Calculated properties

Within RPBE ΔSCF on r2SCAN+rVV10 geometries, a Ge atom (bonded to 4 Mo of the surface) of reacted GeCl4 (split into Ge (on Mo) and 4 × Cl (on Mo)) on pristine Mo(110) (adsorbate coverage of 0.89 per nm²) (remark: not checked against measurements; a 3p hole stands in for the 3d one; other products may be lower) is found to have a work-function-corrected Ge 3d5/2 binding energy shift vs. Ge with 4 bonded Cl neighbours in GeCl4 vapour (Φ of the adsorbate-free surface added) of -6.75 eV.
Within all-electron r2SCAN ΔSCF on r2SCAN+rVV10 geometries, a Ge atom (bonded to 4 I) of gaseous germanium tetraiodide (GeI4) (isolated molecule) is found to have a ΔBE(Ge 3d5/2) vs. gas-phase GeH4 (reference Ge bonded to 4 H) of 1.16 eV.
Within PBEsol ΔSCF on r2SCAN+rVV10 geometries, a Ge atom (bonded to 4 N) of intact adsorbed Ge(NMe2)4 on pristine Cu(111) (adsorbate coverage of 1.14 per nm²) (remark: not checked against measurements; a 3p hole stands in for the 3d one; the hole is probably overscreened in this small cell) is found to have a core-level Ge 3d5/2 binding-energy shift (relative to Ge bonded to 4 N in gaseous Ge(NMe2)4, after adding the adsorbate-free surface's work function) of 0.70 eV.